GGA-PBEsol run on Nb3TiC2Ge2 (P3m1), (11-20) surface, 7.9 Å film finished: vacuum work function = 3.91 eV
GGA-PBEsol run on Hf4InSn (P4/mcc), Nb substituting for Hf, 1 in 16 finished: energy of substitution = 0.36 eV
HSE run on Sr2SnO4 (Cmce), Hf substituting for Sn, 1 in 4 finished: energy of substitution = -5.77 eV
GGA-PBEsol run on Co3Cu (Pmmn) finished: D(E) averaged from about 0.4 eV below to about 0.4 eV above EF = 1.009 states/eV per atom, electron spin polarization in an energy window around EF = -66.76 %, Hill-averaged shear modulus GH = 94.85 GPa, polycrystalline Young's modulus (Hill) = 249.0 GPa, max. Γ phonon freq. (computed cell) = 296.8 cm^-1, maximum atom-resolved spin moment = 1.677 μ_B
r²SCAN run on KMnCl3 (P4/mbm), (101) surface, 8.1 Å film (remark: not the ground state) finished: magnetic moment = 1.00 Bohr magnetons per atom
HSE run on In₄AgY₅(101) surface (P4/mmm, #123), 10.5 Å film finished: D(E) averaged from about 0.2 eV below to about 0.2 eV above EF = 0.641 states/eV per atom
r2SCAN+SOC run on ordered Si₃.₅Ge₁.₅C₂ (R3, #146) finished: theoretical widest DOS gap near the Fermi level EF = 0.846 eV, theoretical energy separation between the highest filled and lowest empty states = 0.846 eV
HSE run on SrNa₂O₂ (P3̄m1, #164) finished: heat of formation = -1.81 eV per atom
SevenNet-0 (machine-learned potential) run on Sn₄IrRuCa₂ (Amm2, #38), Ag(Ir), 1 in 4 (remark: doubtful: it relaxed to a cell whose proportions differ from the given one's by over 8%) finished: energy of substitution = 0.64 eV
HSE run on Ta2NbNi3Al6 (Cm), neutral Nb-on-Al antisite (site 3 of 6), 36-atom cell finished: D(E) averaged from about 0.4 eV below to about 0.4 eV above EF = 0.467 states/eV per atom
HISS run on KH₃Cu₂P₂O₈F₂ (C2/m, #12), v(O)⁰ (site 2 of 3), 36-atom cell finished: theoretical energy separation between the highest filled and lowest empty states = 3.679 eV, total spin moment per cell = 4 μ_B, maximum atom-resolved spin moment = 0.827 μ_B
HSE12s run on Co2Ag3Cu (P3m1), (11-20) surface, 8.1 Å film finished: theoretical VBM–CBM gap = 0.00 eV
PET-MAD-S 1.6+D3(BJ) (machine-learned potential) run on Ga₂SSe₂ (I4₁md, #109), S(Se)⁰, 50-atom cell, from the pure elements finished: ΔEf = -0.36 eV
WC run on RuTa₂N₃(101̄0) surface (P6̄2m, #189), 8.9 Å film finished: D(E) averaged from about 0.2 eV below to about 0.2 eV above EF = 0.643 states/eV per atom
SevenNet-l3i5 (machine-learned potential) run on B₅P₂AsSb₂ (C2, #5), Se(Sb), 1 in 8 finished: energy of substitution = -0.67 eV
LDA run on Zn₈AgSc₃ (P3m1, #156) (remark: doubtful: it includes the strain energy of another functional's geometry) finished: formation energy referenced to the P63/mmc phases of ScZn₂ and AgZn₂ = -37.91 meV/atom
r2SCAN+rVV10 run on TaInOBr₄ (C2, #5), sheet, 1 layer (remark: doubtful: it includes the strain energy of another functional's geometry) finished: heat of formation = -1.52 eV per atom
r²SCAN run on OsCsNO₃ (Pnma, #62), F(O) (3-fold site), 1 in 12 finished: unit-cell parameter a = 8.381 Å, cell parameter along the b axis = 7.290 Å, lattice constant c = 8.111 Å, mean dopant–nearest-neighbour distance = 1.947 Å, per-atom volume change ΔV/V0 = 0.003 %
HISS+SOC run on SnBa₂Te₃(112̄0) surface (P3̄m1, #164), 7.1 Å film finished: ionization energy = 3.87 eV
MACE-MPA-0 (machine-learned potential) run on ordered NiGe₀.₅Si₀.₅ (Pmc2₁, #26) finished: heat of formation = -0.39 eV per atom
HSE run on W₄VSi₃(101) surface (I4/mcm, #140), 8.6 Å film finished: theoretical VBM–CBM gap = 0.00 eV
mBJ run on zinc-blende MgSe (F-43m), Cr substituting for Mg, 6.25% Cr finished: theoretical widest DOS gap near the Fermi level EF = 2.055 eV, theoretical energy separation between the highest filled and lowest empty states = 0.000 eV; vs observed: undoped MgSe (zinc blende, F-43m): band gap 4.05 eV (300 K)
r²SCAN run on AuIr₂Y₃Mg₃, (10-10) film, about 13 Å thick (on the ordered crystal's own axes) finished: D(E) averaged from about 0.2 eV below to about 0.2 eV above EF = 0.602 states/eV per atom
r²SCAN run on Al₄AuAg₃O₈ (Imm2, #44) finished: mh* (harmonic average over directions) = 0.528 mₑ, formation energy referenced to the P63/mmc phases of AgAlO₂ and AuAlO₂ = -8.677 meV/atom